## Cr3IrN (111) surface [No. 221]
r2SCAN results
WF: 4.88 eV

## RbGa7 (01-15) surface [No. 166]
r2SCAN results
WF: 3.77 eV

## ZrTi2 (21-30) surface [No. 191]
r2SCAN+rVV10 results
WF: 4.04 eV

## RbPt5Ge2 (001) surface [No. 123]
PBEsol results
WF: 1.26 eV

## MnAl2Si (10-12) surface [No. 194]
r2SCAN results
WF: 4.23 eV

## Sc4SbTe4 (001) surface [No. 12]
r2SCAN+rVV10 results
WF: 4.35 eV

## ScNb2Si2 (210) surface [No. 127]
r2SCAN results
WF: 4.00 eV

## Mg2Ag5Ga3 [C2/c], (33-1) surface
r2SCAN results
WF: 4.15 eV

## HfPtSi [Pnma], (112) surface
LDA results
WF: 4.66 eV

## C40 NbGe2 (11-21) surface
r2SCAN results
WF: 4.32 eV

## CaPdCu [Pnma], (101) surface
r2SCAN results
WF: 2.79 eV

## La2Ir2Ga (010) surface [No. 64]
r2SCAN results
WF: 2.20 eV

## Pd5SnP (113) surface [No. 123]
r2SCAN results
WF: 4.68 eV

## Zr2SiN (10-10) surface [No. 194]
r2SCAN results
WF: 3.30 eV

## Ti2VMo2 [R-3m], (10-11) surface
PBEsol results
WF: 3.68 eV

## rock-salt TiC (100) surface [No. 225]
r2SCAN+rVV10 results
WF: 4.67 eV
lab value: work function = 3.8 eV ((100) face)

## ordered Cu2Te2.5Se0.5 (021) surface [No. 59]
r2SCAN results
WF: 4.82 eV

## MnFe4Ga (021) surface [No. 2]
r2SCAN results
WF: 4.58 eV

## HfZn [Pm-3m], (111) surface
r2SCAN results
WF: 4.00 eV

## FeCo5Ga6 (100) surface [No. 71]
r2SCAN results
WF: 4.74 eV

## ThCr2Si2-type BaNi2As2 (102) surface, spin polarisation off
r2SCAN results
WF: 3.78 eV

## CaAu2Si [P21/c], (110) surface
r2SCAN results
WF: 3.03 eV

## La2NiAl6Si4 (10-14) surface [No. 166], spin polarisation off
r2SCAN results
WF: 3.91 eV

## InGaBi2 [P4/nmm], (102) surface
r2SCAN+rVV10 results
WF: 4.17 eV

## Mn3Al10 [P63/mmc], (10-12) surface
r2SCAN results
WF: 4.18 eV

## Y2AgCd [P4/mmm], (102) surface
r2SCAN results
WF: 3.55 eV

## Sm4Cu5P7 (101) surface [No. 121]
r2SCAN results
WF: 3.87 eV

## LaNi2ZnAl4 (103) surface [No. 71], spin polarisation off
r2SCAN results
WF: 3.95 eV

## Rh5Ga6 [Immm], (100) surface
r2SCAN results
WF: 4.80 eV

## Ni2Ta9S6 (10-10) surface [No. 189], spin polarisation off
r2SCAN results
WF: 4.21 eV

## Pd6Au5Bi [Immm], (011) surface
RPBE results
WF: 4.34 eV

## MgPd2Ag (100) surface [No. 139]
r2SCAN results
WF: 4.35 eV